Computed values

Formula & System & Theory & Total spin population on the C atoms [electrons] & Total spin population on the Cu atoms [electrons] & Total spin population on the Hf atoms [electrons] & Total spin population on the O atoms [electrons] \\
\hline
monoclinic hafnium dioxide & complex of C substituting for O and Cu in an interstitial position, net charge 0, electron spin 1/2, host O site with 4 bonds to Hf averaging 2.20 Å, symmetry close to C1 & DD-PBE0 on HSE06 geometries & 0.61 & 0.11 & 0.10 & 0.17 \\